We ran PBEsol ΔSCF on r2SCAN+rVV10 geometries on a C atom (in C9H24HfN3; bonded to 2 H, N and C; one of 3 alike) of the adsorbed product of the step O-H* + Hf(NEtMe)4 → O-Hf(NEtMe)3* + HNEtMe on surface-hydroxylated bixbyite-structured In2O3(111) bearing 3.4 bridge-bonded OH per nm² (adsorbed at a surface density of 0.56 × 10¹⁴ per cm²) (remark: its lab check passed, but had no case like this; the product may have lower forms) and found that its binding energy E_b of the carbon 1s level with respect to the vacuum level of the surface without adsorbates (calibrated to one measured line) is 289.49 eV. When the complex formed by a substitutional tin dopant and nitrogen at an interstitial site (Sn_Si–N_i) in Si-I (charge 0, spin 1/2, about Cs symmetry, nucleus: N with 3 Si at 1.73 to 1.76 Å, part of the defect, 1.73 Å from the atom with the most spin) is calculated with DFT-HSE06 (remark: sensitive to the k-mesh), the ¹⁴N A-tensor eigenvalue of smallest magnitude is 0.22 MHz, the ¹⁴N principal hyperfine coupling constant (middle by magnitude) is 0.37 MHz, the A(¹⁴N) principal value (largest in magnitude) is 2.18 MHz and the core spin-polarisation contribution to the ¹⁴N Fermi contact term is -0.29 MHz. When an extra Mn atom in amorphous SiO2 (charge +3, Fermi level at mid-gap, mean over cells' lowest sites) is calculated with HSE06 on r2SCAN geometries (remark: not checked against measurements; a learned potential made the glass), the formation energy with μ_Mn set to the energy of an isolated Mn atom is 3.34 eV. We ran a collision-limit estimate on PBE0-D3(BJ) on the gas-phase reaction AlEt3(SMe2) → AlEt3 + Me2S (remark: not checked against measurements) and found that its upper-bound log10 k(p→∞) at 200 °C, with k in s⁻¹ is 9.9, its upper-bound log10 k(p→∞) at 300 °C, with k in s⁻¹ is 11.3 and its upper-bound log10 k(p→∞) at 400 °C, with k in s⁻¹ is 12.3. We ran scalar-relativistic PBE0 on a single gas-phase pair of neutral Ti and Au atoms (lowest state found, impact parameter b = 0, vs. E_cm) (remark: not checked against measurements) and found that its classical turning point at 1 eV is 1.870 angstrom, its classical turning point at 3 eV is 1.774 angstrom, its classical turning point at 10 eV is 1.583 angstrom, its classical turning point at 30 eV is 1.358 angstrom, its classical turning point at 100 eV is 1.094 angstrom and its classical turning point at 300 eV is 0.864 angstrom. When Ta5B6 (Cmmm) (r2SCAN structure, axes a < c < b) is calculated with HSE06 + Boltzmann transport with a constant mean free path (remark: not checked against measurements), the Δρ_⊥/ρ_0 (orbital, averaged over three axes, Bλ = 100 T·nm) is 1.9 %, the Δρ_⊥/ρ_0 (orbital, averaged over three axes, Bλ = 1000 T·nm) is 52 %, the ordinary (orbital) longitudinal magnetoresistance averaged over three axes at a field–mean-free-path product of 100 T nm is 0.67 % and the ordinary (orbital) longitudinal magnetoresistance averaged over three axes at a field–mean-free-path product of 1000 T nm is 13 %. We ran r2SCAN+rVV10 on the TMA precursor adsorbed on bare W(110) (molecularly adsorbed at 0.88 per nm²) (remark: at best metastable, as a reacted form is lower in r2SCAN+rVV10) and found that its surface preparation energy (distortion to the adsorption geometry) is 0.23 eV, its adsorbate distortion energy is 0.60 eV, its adsorbate-surface interaction energy E_int at the adsorbed geometry is -3.08 eV and its nonlocal dispersion contribution to the adsorption energy is -0.59 eV. When a Ga atom (neighbours O at 1.84, 1.95, 2.02 and 2.06 Å; nearest metal Ga at 2.73 Å; 1.74 Å from the defect) with the most spin in its sphere at an O vacancy (charge +1; the missing O was bonded to 1 In and 2 Ga; nearest metals Ga at 1.7 Å, Ga at 1.8 Å, In at 2.5 Å, In at 3.5 Å and In at 3.8 Å) in amorphous In-Ga-O with In:Ga = 1:1 is calculated with LAK on r2SCAN geometries (remark: a learned potential made the glass; this form is never the stable one in HSE06), the s-like net spin within the atom's PAW radius is 0.071 electrons, the p-projected spin density integrated over the atomic PAW sphere is 0.083 electrons and the l = 2 spin population in the atom's PAW augmentation sphere is 0.009 electrons. We ran PBEsol on HSE06 geometries on the complex formed by interstitial oxygen and interstitial oxygen (O_i–O_i) in α-Al2O3 (R-3c) (charge +1, spin 1/2, about C1 symmetry, nucleus: Al with 6 O at 1.77 to 2.16 Å, 2.85 Å from the atom with the most spin) and found that its ²⁷Al C_Q is -10.0 MHz and its spin density integrated over the atom's Voronoi cell is 0.002 electrons. We ran r2SCAN+rVV10 on a free-standing (111) film of 8 cation layers cut from non-polar orthorhombic (Pbcn) HfO2 (indexed on a 4.9 × 5.7 × 5.2 Å cell, bare) (remark: not checked against measurements; the k-mesh can miss a band edge) and found that its IP (average of both sides) is 7.04 eV, its electron affinity χ (two-surface average) is 2.52 eV and its calculated band gap E_g (counting any surface states) is 4.5 eV. When the gas-phase dissociative electron attachment e⁻ + AlCl2(OtBu) → AlCl(OtBu)⁻ + Cl is calculated with r2SCAN-D4//ωB97X-D3(BJ) (remark: not checked against measurements), the reaction threshold energy from thermochemistry at 0 K is 3.23 eV. We ran transition-state theory on rev-vdW-DF2//r2SCAN+rVV10 on the reaction O-H* + MoO2Cl2 → O-MoO2Cl* + HCl at a full inhibitor layer of ethanol (bound by EtOH + OH* → C2H5O* + H2O; 4.1 per nm²), less one molecule per cell, on amorphous TiO2 with 4.1 OH/nm² (lateral cell area 1.46 nm², under 10 Pa of gas) (remark: not checked against measurements; from a constrained structure, not a true saddle; one patch of a glass that a learned potential made; the products lie above the transition state; with estimated vibrations) and found that its log10 of the net rate per site in s⁻¹ at 250 °C, ignoring competing reactions is -1.0, its log10 of the net rate per site in s⁻¹ at 400 °C, ignoring competing reactions is -0.5 and its log10 of the net rate per site in s⁻¹ at 550 °C, ignoring competing reactions is -0.4. We ran r2SCAN with HSE06 band edges on molybdenum at the yttrium position (Mo_Y) in C-type Y2O3 (8a site, CN = 6 (O), d_avg = 2.28 Å) (remark: the carriers may be the host's own; a charge may not be stable) and found that its lowest stable defect charge state is -1 e. We ran r2SCAN+rVV10 on P42/nmc-phase ZrO2 with 1.56% O-site vacancies left uncompensated (coherent with the polar phase's (001) plane at +2% biaxial strain, in its own energetically preferred orientation, Zr32O63 simulation cell) (remark: not checked against measurements; the tetragonal cell is distorted, and is tetragonal only on average) and found that its smallest pseudocubic lattice constant is 5.136 angstrom, its intermediate edge length of the pseudocubic cell is 5.163 angstrom and its longest edge of the pseudocubic cell is 5.375 angstrom. We ran DFT-PBEsol on Pbcn-phase Hf0.5Zr0.5O2 with In and Ta substituting 3.12% and 3.12% of the cations, respectively (zero external stress, random alloy modelled by one Hf15Zr15InTaO64 SQS) (remark: not checked against measurements) and found that its smallest pseudocubic lattice constant is 4.938 angstrom, its intermediate edge length of the pseudocubic cell is 5.199 angstrom and its longest edge of the pseudocubic cell is 5.700 angstrom. We ran RPBE//r2SCAN+rVV10 on the reaction 1/2 Cl2(g) → Cl(surface) on Cl-covered Cu(111) at a coverage of 4.6 Cl atoms/nm², starting from the clean surface (0.66 nm² surface cell) (remark: r2SCAN+rVV10 missed its lab check) and found that its average reaction energy from zero to this coverage is -1.49 eV and its mean differential reaction energy over the coverage step from 1.5 per nm² to this coverage is -1.50 eV. When the reaction Ni(PF3)4(g) + SiH2Cl2(g) → NiSi(s) + 4 PF3(g) + 2 HCl(g) is calculated with RPBE//rev-vdW-DF2 (remark: this method missed its lab check, putting depositions too far uphill), the electronic contribution to the reaction energy is 1.94 eV, the ΔG at 200 °C with each gas at 1 bar is -1.14 eV, the ΔG at 300 °C with each gas at 1 bar is -1.72 eV and the ΔG at 400 °C with each gas at 1 bar is -2.29 eV. When the aqueous cleavage of the Si-O bond of Si(CH2Cl)(OH)2-OSiH3 (a cluster model of a low-k film or a silane's monolayer) by OH⁻ (explicit solvation by 3 further H2O, 1 mol dm⁻³ etchant, by an associative mechanism) is calculated with r2SCAN-D4/SMD//B3LYP-D4 (remark: this method missed its lab check), the Gibbs free energy barrier at 25 °C (largest rise from the reactants or any preceding minimum) is 55.1 kJ mol⁻¹ and the log10 of the pseudo-first-order Eyring rate constant per bond in s⁻¹ at 25 °C and 1 mol/L etchant is 3.1. We ran DD-r2SCAN on the complex formed by nitrogen at the oxygen position and tin at the gallium position (N_O–Sn_Ga) in ZnGaInO4 (P2/m) (cation-ordered cell, minimum-energy defect configuration for every charge state) (remark: not checked against measurements) and found that its lowest principal elastic dipole moment at charge 0 (positive sign: defect expands the lattice) is 9.0 eV, its middle principal value of the elastic dipole tensor P_ij at q = 0 (positive = expands the crystal) is 10.1 eV and its highest principal component of the elastic dipole tensor, P_max (charge state 0, positive for expansion of the host) is 12.2 eV. We ran transition-state theory on rev-vdW-DF2//r2SCAN+rVV10 on Hf(NO3)4 adsorbed on a full inhibitor layer of acetic acid (bound by AcOH + OH* → C2H3O2* + H2O; 3.4 per nm²), less one molecule per cell, on amorphous SiO2 with 4.1 OH/nm² (lateral cell area 1.45 nm², under 10 Pa of gas) (remark: not checked against measurements; one patch of a glass that a learned potential made; the slab has a lower form; with estimated vibrations) and found that its log10 of the equilibrium fractional coverage by the intact molecule at 250 °C, ignoring reactions is -4.4. We ran ωB97X-D3(BJ) on the gas-phase silylation MoHCp(CO)3 + SiH4 → Mo(SiH3)Cp(CO)3 + H2 and found that its d(Mo–Si) of the new bond in the first product is 2.54 angstrom, its Mo–Si Mayer bond order in the first product (new bond) is 0.81, its Mo Hirshfeld charge (first product) is 0.29 e, its internuclear distance R(H–H) of the bond created in the second product is 0.76 angstrom and its Mayer bond order between the two newly bonded H atoms of the second product is 1.00. We ran r2SCAN on r2SCAN+rVV10 geometries on a C atom (bonded to 2 H and O, and to Si of the surface) of intact adsorbed HCHO on bare CoSi2(111), ending in a Si-Co-Si trilayer (coverage 0.91 per nm²) and found that its net Bader charge of the carbon atom in the ground state is -0.10 e, its final-state partial charge on C from Bader analysis, including the charge of the core hole is -0.79 e and its gain in QTAIM electron population of the adsorbate due to the core hole (exaggerates the charge transfer) is 0.55. When a singly coordinated O bonded to one Al near the a-Al2O3/monolayer WSe2 interface (distance from interface 2 into the amorphous Al2O3: 1.0 Å) is calculated with HISS (remark: one site in one model; one charge is only metastable; a nearby site is lower; a lower state of another sort isn't counted; the defect moves or rebonds away from this site; not converged with the cell's size; the same calculation in HSE06 missed its lab check), the thermodynamic charge transition level ε(+1/-1) relative to the valence band maximum of monolayer WSe2 is -0.17 eV. We ran RPBE on r2SCAN+rVV10 geometries on lone bismuth atom on a free-standing one-layer 1T-SnS2 membrane with two S vacancies, one in each face and as near each other as possible (remark: the same calculation in r2SCAN+rVV10 missed its lab check) and found that its depth of the deepest binding site below the free-atom energy (positive if bound) is 1.38 eV, its transition-state energy for penetration relative to the free atom is 0.53 eV, its most favourable site energy, adatom on the perfect sheet taken as zero is -0.94 eV and its energy difference between the penetration transition state and an adatom on the pristine sheet, positive if the transition state is higher is 0.97 eV. When copper interstitial in amorphous Ta3N5 (+1 charge state, Fermi level at the middle of the gap, averaged over supercells using the most stable site in each) is calculated with r2SCAN+rVV10 on r2SCAN geometries (remark: not checked against measurements; a learned potential made the glass), the E_sol vs. bulk Cu is -0.64 eV and the formation energy with μ_Cu set to the energy of an isolated Cu atom is -4.78 eV. We ran harmonic transition-state theory on rev-vdW-DF2 on the reaction HN(CH3)2* → CH3NHCH2* + H* on Al/Co-terminated CoAl(110) (remark: this method missed its lab check on barriers) and found that its log₁₀ of the forward rate constant k_f (s⁻¹) at 200 °C is 7.2, its log₁₀ of the forward rate constant k_f (s⁻¹) at 300 °C is 8.2, its log₁₀ of the forward rate constant k_f (s⁻¹) at 400 °C is 8.9, its base-10 logarithm of the per-site reverse rate constant in s⁻¹ at 300 °C and unit coverages is 3.7 and its log10 γ at 300 °C, γ = reaction probability per gas-surface collision is -0.4. When the reaction Ta((CH3)3CN)(N(CH3)2)3(g) + 3 [Al(CH3)2Cl]2(g) → Al3Ta(s) + 3 Al(CH3)Cl2(g) + CH3C(CH2)CH3(g) + 3 CH3NCH2(g) + 3/2 C2H4(g) + HCN(g) + 2 H2(g) + 5 CH4(g) is calculated with CCSD(T) with measured sublimation enthalpies and rev-vdW-DF2's formation energy of the solid, the ΔH_298K for the reaction is 8.30 eV. When gaseous MoCl4(NHMe) (name: tetrachloro(methylamido)molybdenum) is calculated with ωB97M-V//ωB97X-D3(BJ) (remark: not checked against measurements), the adiabatic IE is 8.92 eV. We ran r2SCAN+rVV10//rev-vdW-DF2 on the reaction Mo(C6H6)2* → Mo(cyclo[CCHCHCHCHCH])(C6H6)* + H* on Mo(110) precovered with 4.6 H per nm² (surface cell area 1.75 nm²) (remark: the same calculation in rev-vdW-DF2 missed its lab check on clean surfaces' barriers; any barrier to entering the layer is left out) and found that its E_TS − E(gas-phase reactant) is -1.44 eV. When a Zn atom (neighbours O at 1.92, 1.93 and 1.98 Å; nearest metal Zn at 2.72 Å; 2.02 Å from the defect) at an O vacancy (charge +1; the missing O was bonded to 4 Zn; nearest metals Zn at 1.9 Å, Zn at 1.9 Å, Zn at 2.0 Å, Zn at 2.4 Å and Zn at 3.4 Å) in amorphous In-Zn-O with In:Zn = 1:2 is calculated with LAK on r2SCAN geometries (remark: a learned potential made the glass; it may ionize in a larger cell; this form is never the stable one in HSE06), the s-like net spin within the atom's PAW radius is 0.028 electrons, the p-projected spin density integrated over the atomic PAW sphere is 0.034 electrons and the l = 2 spin population in the atom's PAW augmentation sphere is 0.007 electrons. When the reaction H2 → H* + H* (on the surface's metal atoms) on clean (100)-oriented TiN surface (lateral cell area 1.16 nm², under 10 Pa of gas) is calculated with transition-state theory on optB88-vdW//r2SCAN+rVV10 (remark: r2SCAN+rVV10 missed its lab check on barriers; assumes that the H is carried off), the log10 of the net rate per site in s⁻¹ at 150 °C, ignoring competing reactions is -9.8, the log10 of the net rate per site in s⁻¹ at 250 °C, ignoring competing reactions is -7.3, the log10 of the net rate per site in s⁻¹ at 350 °C, ignoring competing reactions is -5.6 and the log10 of the net rate per site in s⁻¹ at 450 °C, ignoring competing reactions is -4.4. We ran r2SCAN+rVV10 with HSE06 band edges on titanium at an interstitial site (Ti_i) in rhombohedral Sb2Te3 (remark: a lower state may be missing; a further charge may be stable; this method missed its lab check) and found that its lowest stable defect charge state is 0.00 e.